When potassium sodium antimonide (K2NaSb) (Fm-3m) is calculated with r²SCAN+rVV10, the calculated electronic band gap is 0.75 eV.
We ran r2SCAN meta-GGA on Co3ZnH (Pm-3m) and found that its density is 8.62 g/cc, its energy relative to the most stable decomposition products is 99 meV atom⁻¹, its E_coh per atom is 3.51 eV/atom and its total DOS at the Fermi energy is 0.91 per eV per atom.
We ran HSE06 hybrid DFT on RbMn2AsS (I4mm) and found that its magnetic moment per atom is 0.00 μB per atom.
We ran r2SCAN meta-GGA on Mg2MnRuGe2 (P4/nmm) and found that its magnetic moment per atom is 0.00 μB per atom.